Calculated properties

According to r²SCAN+rVV10//rev-vdW-DF2, the reaction RuCp2* + H* → Ru(Cp)* + CpH* on Ru(0001) (remark: the same calculation in rev-vdW-DF2 missed its lab check; the path may rise further; only an estimate, as no saddle converged) has a ΔE‡ from the separately adsorbed reactants of 1.07 eV. According to optB88-vdW//rev-vdW-DF2, the surface step CHCHCHCHCCC* + O* → CCHCHCHCCC* + OH* on the (110) face of molybdenum (remark: the same calculation in rev-vdW-DF2 missed its lab check) has a ΔE‡ from the separately adsorbed reactants of 1.41 eV.